First-principles data

We ran PET-OMat-S (machine-learned potential) on ordered Mg0.75Zn0.25O (Pmm2, No. 25) and found that its V/N is 11 A^3/atom.